Simulation summary

crystal & symmetry & theory & absorption of a small sphere in water (400 to 700 nm) [μm²/μm³] & absorption of a small sphere in water (700 to 1350 nm) [μm²/μm³] \\
\hline
FeNi$_2$Ir & Pmmn & r²SCAN & 8.9 & 3.2 \\
La$_4$AsP$_3$ & Cmmm & r²SCAN+rVV10 & 10 & 4.7 \\
Au$_2$Al$_2$Sn & I4/mmm & r²SCAN & 11 & 3.0 \\
FeNi6Ag & P4/mmm & r²SCAN & 15 & 3.5 \\
CaPdCuSi2 & I-4m2 & r²SCAN & 27 & 6.5 \\
La$_2$MgAl & P4/mmm & r²SCAN & 16 & 4.3 \\
TiPd6Au & P4/mmm & r²SCAN & 9.8 & 3.6 \\
Zr$_2$Pd$_9$Ga & P4/mmm & r²SCAN & 9.3 & 2.3 \\
Ca4NiSn8 & Pmm2 & r²SCAN & 21 & 3.5 \\
Y$_6$InAl$_2$ & Immm & r²SCAN & 23 & 5.6 \\
CuAu3 & I4/mmm & r²SCAN & 30 & 1.2 \\
ScCu2Zn2Ga2 & C2/m & r²SCAN & 16 & 4.4 \\
Ca2Ga2Si & C2/m & r²SCAN & 15 & 6.9 \\
Ni$_8$IrS$_8$ & Fm$\bar{3}$m & r²SCAN & 21 & 7.1 \\
Ta$_6$RuRh$_5$ & Immm & r²SCAN & 10 & 6.4 \\
beta-magnesium silver antimonide & P4/nmm & r²SCAN & 6.1 & 1.9 \\